Computed values

DFT-LDA gives ordered TiMoS2.5Te1.5 (P3m1, no. 156) (under uniaxial strain of +2.25% in the [1-100] direction) an electronic density of states near the Fermi level (within about 0.4 eV) of 0.481 states/eV per atom.
DFT (PBEsol) predicts that SrMgAg2AlIn (C2/m, no. 12) has an electronic density of states near the Fermi level (within about 0.4 eV) of 0.417 states/eV per atom, a shear modulus (VRH average) of 27.09 GPa, a Hill-averaged Young's modulus of 69.46 GPa, a maximum phonon frequency at Γ (simulation cell) of 277.2 1/cm, an alloy formation enthalpy from the P-3m1 parent compounds SrMgAg2In2 and SrMgAg2Al2 of -0.433 meV per atom and a Poisson's ratio (Voigt–Reuss–Hill average) of 0.282.
rVV10 predicts that Sn3ZrS7Te (P3m1, no. 156) has an electronic density of states near the Fermi level (within about 0.4 eV) of 0.172 states/eV per atom.
MVS predicts that 4Hb-tantalum disulfide (P63/mmc, no. 194) (under biaxial strain of +0.5% in the (0001) plane) has an electronic density of states near the Fermi level (within about 0.4 eV) of 0.511 states/eV per atom.
DFT (PBEsol) predicts that NiPd3Ag (C2/c, no. 15) (remark: doubtful: it relaxed to a cell whose proportions differ from the given one's by over 8%) has an electronic density of states near the Fermi level (within about 0.4 eV) of 1.330 states/eV per atom, a spin polarisation in the vicinity of the Fermi level of -41.91 %, a shear modulus (VRH average) of 55.67 GPa, a Hill-averaged Young's modulus of 151.6 GPa, a maximum phonon frequency at Γ (simulation cell) of 241.3 1/cm and a maximum atom-resolved spin moment of 0.824 Bohr magnetons.
rev-vdW-DF2 gives Ba4Mg2CuAuSn4 (Imm2, no. 44) an electronic density of states near the Fermi level (within about 0.4 eV) of 0.721 states/eV per atom.
DFT (PBEsol) predicts that ordered Hf0.5Zr0.5As0.5P0.5 (R3m, no. 160) has an electronic density of states near the Fermi level (within about 0.4 eV) of 0.210 states/eV per atom.
HSEsol gives ScPdAg (Fmm2, no. 42) an electronic density of states near the Fermi level (within about 0.4 eV) of 0.447 states/eV per atom.
rMS-RPBEl gives SrCdCu4O6 (Pmm2) (+2.4% biaxial strain in the (001) plane) an electronic density of states near the Fermi level (within about 0.4 eV) of 0.301 states/eV per atom.
DFT (PBEsol) predicts that TaV3WRu (Imm2, no. 44) has an electronic density of states near the Fermi level (within about 0.4 eV) of 0.692 states/eV per atom, a shear modulus (VRH average) of 95.68 GPa, a Hill-averaged Young's modulus of 254.1 GPa, a maximum phonon frequency at Γ (simulation cell) of 313.8 1/cm, an alloy formation enthalpy from the P4/mmm parent compounds Ta4WRu and V4WRu of 36.73 meV per atom and a Poisson's ratio (Voigt–Reuss–Hill average) of 0.328.
SG4 predicts that AgGeSiAs2P (P1, no. 1) has an electronic density of states near the Fermi level (within about 0.4 eV) of 0.195 states/eV per atom and an alloy formation enthalpy from the Cm parent compounds AgGeSiP3 and AgGeSiAs3 of 7.796 meV per atom.
HSE06+D3(BJ) gives ordered Zr0.5Ti0.5Te3 (Pm, no. 6) an electronic density of states near the Fermi level (within about 0.4 eV) of 0.215 states/eV per atom, a maximum phonon frequency at Γ (simulation cell) of 279.8 1/cm and an alloy formation enthalpy from the P21/m parent compounds ZrTe3 and TiTe3 of 8.070 meV per atom.
DFT (PBEsol) predicts that W3VGeSi7 (P4mm) has an electronic density of states near the Fermi level (within about 0.4 eV) of 0.233 states/eV per atom, a shear modulus (VRH average) of 179.3 GPa, a Hill-averaged Young's modulus of 420.5 GPa, an elastic modulus C11 of 378.7 GPa, an elastic modulus C12 of 146.8 GPa and an elastic modulus C13 of 95.62 GPa.
vdW-DF-cx predicts that Y2Ti3MnAl4C2 (Fmmm, no. 69) (remark: not the ground state) has an electronic density of states near the Fermi level (within about 0.4 eV) of 0.636 states/eV per atom, a spin polarisation in the vicinity of the Fermi level of 14.22 % and a maximum atom-resolved spin moment of 2.017 Bohr magnetons.
BEEF-vdW gives MgCuZnCdSe4 (I-4, no. 82) an electronic density of states near the Fermi level (within about 0.4 eV) of 0.649 states/eV per atom and an alloy formation enthalpy from the I-42m parent compounds MgCuZn2Se4 and MgCuCd2Se4 of 0.486 meV per atom.
HSE06 hybrid DFT gives RhSn2 (I4/mcm, no. 140) (remark: doubtful) an electronic density of states near the Fermi level (within about 0.4 eV) of 0.324 states/eV per atom.
HSE06 hybrid DFT predicts that ZrTaIrSi2 (F222) (remark: doubtful: it relaxed to a cell whose proportions differ from the given one's by over 8%) has an electronic density of states near the Fermi level (within about 0.4 eV) of 0.533 states/eV per atom.
DFT (PBEsol) gives Ba3Mg2ZnCu6 (C2/m, no. 12) an electronic density of states near the Fermi level (within about 0.4 eV) of 0.513 states/eV per atom, a maximum phonon frequency at Γ (simulation cell) of 289.1 1/cm and an alloy formation enthalpy from the R-3m parent compounds BaMgCu2 and BaZnCu2 of 4.037 meV per atom.
DFT (PBEsol) predicts that ordered VMo0.75W0.25 (Fmmm, no. 69) has an electronic density of states near the Fermi level (within about 0.4 eV) of 0.910 states/eV per atom, a shear modulus (VRH average) of 84.53 GPa, a Hill-averaged Young's modulus of 227.4 GPa, a maximum phonon frequency at Γ (simulation cell) of 312.4 1/cm, an alloy formation enthalpy from the Cmmm parent compounds VMo and VW of 0.481 meV per atom and a Poisson's ratio (Voigt–Reuss–Hill average) of 0.345.
SCAN+rVV10 gives CaRu2GeAs (I4mm, no. 107) an electronic density of states near the Fermi level (within about 0.4 eV) of 0.434 states/eV per atom.
r2SCAN+SOC predicts that WSO2 (Cmmm, no. 65) has an electronic density of states near the Fermi level (within about 0.4 eV) of 0.259 states/eV per atom.
DFT-LDA gives monoclinic Pt3Si an electronic density of states near the Fermi level (within about 0.4 eV) of 0.328 states/eV per atom.
HSE06 hybrid DFT predicts that Ti5S2Se6Te2 (P3m1) has an electronic density of states near the Fermi level (within about 0.4 eV) of 0.264 states/eV per atom.
r2SCAN+SOC gives Sc2HfC2 (Immm, no. 71) an electronic density of states near the Fermi level (within about 0.4 eV) of 0.343 states/eV per atom.
DFT-LDA predicts that IrGe (Pnma, no. 62) has an electronic density of states near the Fermi level (within about 0.4 eV) of 0.517 states/eV per atom.
DFT-LDA predicts that AuAg3 (Fmmm, no. 69) has an electronic density of states near the Fermi level (within about 0.4 eV) of 0.264 states/eV per atom.
DFT (PBEsol) predicts that Sn4PbGeSi2 (I-4, no. 82) has an electronic density of states near the Fermi level (within about 0.4 eV) of 0.091 states/eV per atom, a shear modulus (VRH average) of 28.15 GPa, a Hill-averaged Young's modulus of 71.17 GPa, a maximum phonon frequency at Γ (simulation cell) of 336.0 1/cm, an alloy formation enthalpy from the I-42d parent compounds Sn2GeSi and Sn2PbSi of 14.05 meV per atom and a Poisson's ratio (Voigt–Reuss–Hill average) of 0.264.
LDA (VWN) predicts that Ru6Zn4SiGe (C2/m) has an electronic density of states near the Fermi level (within about 0.4 eV) of 0.975 states/eV per atom.
WC predicts that HfPd2 (Fmmm, no. 69) has an electronic density of states near the Fermi level (within about 0.4 eV) of 0.538 states/eV per atom.
r2SCAN meta-GGA predicts that MgCdSc8Zr2 (I4/mmm) (+0.8% biaxial strain in the (110) plane) has an electronic density of states near the Fermi level (within about 0.4 eV) of 1.339 states/eV per atom, a strain energy of 1.280 meV per atom and a ⟨σ∥⟩ (tension positive) of 1.020 GPa.
DFT (PBEsol) gives ZrTi2AlIn2 (I4/mmm, no. 139) an electronic density of states near the Fermi level (within about 0.4 eV) of 0.808 states/eV per atom, a shear modulus (VRH average) of 59.21 GPa, a Hill-averaged Young's modulus of 150.6 GPa, an elastic modulus C11 of 162.3 GPa, an elastic modulus C12 of 84.43 GPa and an elastic modulus C13 of 84.35 GPa.
optB88-vdW gives ZrScV10 (C2/m) an electronic density of states near the Fermi level (within about 0.4 eV) of 1.606 states/eV per atom.